Simulation summary

Q: What does ωB97M-V//ωB97X-D3(BJ) give for the gas-phase ion-pair formation e⁻ + HfEtCl3 → HfCl3⁻ + C2H5⁺ + e⁻ (remark: not checked against measurements)?
A: The 0 K thermochemical limit for the reaction is 9.85 eV.

Task: estimate the harmonic transition-state theory on optB88-vdW//rev-vdW-DF2 result for the dissociation of Mo(NH3)F2* into MoF2* and NH3* on Mo/N-terminated β-Mo2N(001) (remark: the same calculation in rev-vdW-DF2 missed its lab check on barriers; the program warned about an electronic state).
Answer: log10 kb (s⁻¹ per site, unit coverages) at 300 °C 6.2

Q: What does r2SCAN give for Zn-Ta co-doped wurtzite AlN with 4.17% Zn and 2.08% Ta on the cation sites (fully relaxed, single Al45Zn2TaN48 SQS) (remark: the same calculation in r2SCAN+rVV10 missed its lab check)?
A: The high-frequency relative permittivity ε∞ perpendicular to c is 4.34 and the electronic contribution-only relative permittivity ε∞,33, 3 ∥ c is 4.56.

Task: estimate the rev-vdW-DF2 result for an ordered monolayer of the thiol C11H25NS (R-SH → RS* + ½ H2, R = 11-aminoundecyl) on bare Cu(111) (5.21 molecules per nm², 2 per cell) (remark: not checked against measurements).
Answer: work function of the bare surface 5.07 eV

Task: estimate the B2GP-PLYP-D3(BJ)//ωB97X-D3(BJ) result for the gas-phase ion-pair formation e⁻ + InMeBr2 → InMeBr⁺ + Br⁻ + e⁻ (remark: not checked against measurements).
Answer: 0 K thermochemical limit for the reaction 6.98 eV

Task: estimate the PBE0-D3(BJ)/SMD//B3LYP-D4 with no outer waters and a literature proton hydration energy result for the aqueous equilibrium C3H5N2⁺ ⇌ C3H4N2 + H⁺ (ligand, in any protonation state: pyrazole) (remark: the same calculation in ωB97M-V/SMD missed its lab check; the method's mean absolute error on like measurements is 3.8 log units).
Answer: acid dissociation constant (pKa) at 25 °C 1.5

Q: What does transition-state theory on optB88-vdW//r2SCAN+rVV10 give for the reaction [C8H20NSi]* + Hf(NMe2)4 → NMe2* + [C8H20NSi]Hf(NMe2)3* (Hf(NMe2)4 = tetrakis(dimethylamido)hafnium) at a full inhibitor layer of butyl(dimethylamino)dimethylsilane (bound by SiMe2(nBu)(NMe2) → SiC8H20N* + ½ H2; 2.0 per nm²), less one molecule per cell, on bare W(110) (1.48 nm² cell, gas at 10 Pa) (remark: not checked against measurements; an unconfirmed saddle; with estimated vibrations)?
A: The log10 of the net rate per site in s⁻¹ at 150 °C, ignoring competing reactions is -20.6, the log10 of the net rate per site in s⁻¹ at 250 °C, ignoring competing reactions is -18.0 and the log10 of the net rate per site in s⁻¹ at 350 °C, ignoring competing reactions is -16.3.

Task: estimate the RPBE//rev-vdW-DF2 result for the reaction TaI* → Ta* + I* on Al-terminated Al3Ta(110) (remark: this method puts whole depositions too far uphill).
Answer: surface reaction energy ΔE, each adsorbate in its own cell 0.63 eV

Q: What does HSE06 give for V_O–2F complex near the interface of a-Al2O3 on a-InGaZn4O7 (z = 6.4 Å into amorphous InGaZn4O7, with z = 0 at interface 1) (remark: one site in one model)?
A: The total spin moment in charge state 0 is 0.00 μB.

Task: estimate the r2SCAN+rVV10 result for the etch step *RuOF + *F → RuOF2(g) (the Ru is an adatom, and takes F from the terrace) on Ru(0001) with a terrace F density of 1.0 per nm² (surface unit cell of 1.01 nm²).
Answer: TS Bader partial charge on the reacting F atom -0.67 e

Task: estimate the HSE06 on r2SCAN geometries result for an O atom (bonded to 1 Ga and 3 Zn at 1.85 to 2.05 Å) in a-GaZnO (Ga:Zn = 1:5) (no defects, quench #2) (remark: such values missed their lab check; a learned potential made the glass).
Answer: ¹⁷O quadrupolar coupling constant C_Q -2.47 MHz

Q: What does harmonic transition-state theory on RPBE//rev-vdW-DF2 give for the elementary step WOCl4* + SiH3* → WOCl3* + SiH3Cl* on Si-terminated tetragonal WSi2(112) (remark: the surface itself rearranges; further bonds break past the saddle)?
A: The log10 kb (s⁻¹ per site, unit coverages) at 300 °C is 2.2.

Q: What does ωB97X-D3(BJ) give for the gas-phase reaction Ru(C2H5)Cp(CO) + Si(CH3)(OSiH3)3 → Ru(Si(OSiH3)3)(C2H5)(CH3)Cp(CO) (second reactant: a molecular model of a methyl; surface modeled: a low-k organosilicate)?
A: The charge on the ruthenium centre in the product by Hirshfeld partitioning is 0.35 e.

Task: estimate the HSE06 ΔSCF result for a C atom (bonded to 1 O at 1.53 Å and 3 Si at 1.89 to 1.92 Å; 2.2 Å from the defect's centre; 1.1 Å into the 4H-SiC from the interface) at interstitial H (charge +1; 0.5 Å into the amorphous SiO2 from the interface) in a stack of SiO2/4H-SiC(1-100) interface (remark: atoms' shifts narrowly missed their lab check; one small model of the interface).
Answer: C 1s binding energy shift with respect to the average in the interior of defect-free 4H-SiC 2.72 eV

Task: estimate the ωB97X-D3(BJ) result for the transition state of the gas-phase reaction HfCp2Cl2 + SiH3NHSiH3 → Hf(N(SiH3)2)Cp2Cl + HCl (singlet path; second reactant: a molecular model of an imide bridge; surface modeled: silicon nitride).
Answer: interatomic distance R(H-Cl) of the incipient bond 1.49 Å and Mayer bond order of the forming H-Cl bond 0.62

Q: What does PBEsol give for F_i diffusion in fcc nickel (path: the lowest for long-range travel) (remark: the same calculation in RPBE missed its lab check)?
A: The ΔP_iso, saddle minus orientation-averaged ground state, positive when expanding the crystal is -0.70 eV.